Calculations on Ti$_4$S$_5$O [#5] with DFT (LDA) yield a computed band gap of 0.00 eV. Calculations on AsNbO4 [Cmc21] with SevenNet-l3i5 (machine-learned potential) yield a lowest optical phonon at the zone centre (negative if imaginary) of -229.7 cm⁻¹. Calculations on Ba$_2$As [#225] with r2SCAN+D3(BJ) yield a density of states within about 0.2 eV of the Fermi level of 0.613 states/eV per atom, a mean Fermi velocity of 4.088 10⁵ m/s, a Drude plasma energy (mean over directions) of 2.731 eV and a resistivity times mean free path, ρλ (mean over directions) of 30.81 10⁻¹⁶ Ω m². Calculations on Pb$_3$Mg$_2$S$_3$Se$_2$ [#160] with OFR2 yield a mean electron mass of 0.30 electron masses. Calculations on Hf$_3$S$_4$Se$_2$ [#8] with DFT (r2SCAN) yield a hole mass (harmonic mean over directions) of 0.342 m_e. Calculations on ScPd$_2$Si$_2$ [#139] with SevenNet-l3i5 (machine-learned potential) yield a bulk modulus of 137 GPa. With PET-OMat-S (machine-learned potential), we obtain for Mn4Co4BiSb3 [P-43m] a lowest optical phonon at the zone centre (negative if imaginary) of 81.65 cm⁻¹. With LAK, we obtain for Zr$_4$NiCu [#123] a density of states within about 0.2 eV of the Fermi level of 0.625 states/eV per atom. Calculations on LiMgPtAs [F-43m] with DFT-PBEsol yield a computed band gap of 0.00 eV. With TM, we obtain for TiPt4Al [Cmmm] (remark: doubtful: it includes the strain energy of another functional's geometry) an energy of formation of -0.76 eV per atom. Calculations on KLiSnS2 [C2/m] (at 2 GPa) with hybrid DFT (HSE06) yield a computed smallest direct gap of 2.513 eV. Calculations on YZnSi [#109] with DFT-PBEsol (remark: without LO-TO splitting) yield a top optical phonon of 373 cm⁻¹. With hybrid DFT (HSE06), we obtain for CuHg$_2$GaTe$_2$S$_2$ [#1] a computed band gap of 0.71 eV. With hybrid DFT (HSE06), we obtain for CoPd$_3$ [#123] ((001)-plane biaxial strain: +2%) a volume of 14.4 Å³ per atom. With DFT (r2SCAN), we obtain for K2CoF2Br2 [C2/m] (+2% biaxial strain in the (001) plane) a volume of 23.1 Å³ per atom. Calculations on ordered Sn$_{0.5}$Ge$_{0.5}$ [#166] (at 0.5 GPa) with GFN1-xTB (tight binding) yield a volume of 28.4 Å³ per atom.